Computed values

Compound	Symmetry	System	Functional	V/N [Å³ per atom]
SrAlGaS4	I222	-	PET-OMat-S (machine-learned potential)	24.2
TeSe2	R-3m	+1.5% uniaxial strain along [1-100]	r²SCAN+D3(BJ)	28.1
Be$_{2}$Si$_{2}$P$_{3}$Sb	C2, no. 5	-	GGA-PBEsol	18.1
YGa$_{4}$BN$_{6}$	P3m1, no. 156	-	SevenNet-l3i5 (machine-learned potential)	11.7